r²SCAN on HSE06 geometries predicts that the (Va<sub>In</sub> + S<sub>P</sub>) complex in cubic InP in No. 216 (charge 0, spin 1, about Cs symmetry, nucleus: P with 4 In at 2.56 Å, 4.05 Å from the atom with the most spin, mean of 2 alike) (remark: the ground state is unsure; the isotropic part lacks core polarization) has an isotropic hfcc a(³¹P) of 17.9 MHz and an axial hyperfine parameter b of phosphorus-31 (with A∥ = a + 2b) of 8.57 MHz.